Crystal & Case & Functional & Remark & log10 of the reactive sticking coefficient at 300 °C, neglecting site blocking by the layer \\
\hline
Co(CO)$_{3}$(NO)* → Co(CO)$_{2}$(NO)* + CO* on Cl-precovered (6.8 nm⁻²) Co/Si-terminated CoSi(100) & supercell area of 1.17 nm² & harmonic transition-state theory on rev-vdW-DF2 & this method missed its lab check on clean surfaces' barriers; the surface itself rearranges; the layer rearranges into a higher form than its reference, and a lower one may exist; may be too fast, as any rise to the separated fragments isn't counted & -4.4 \\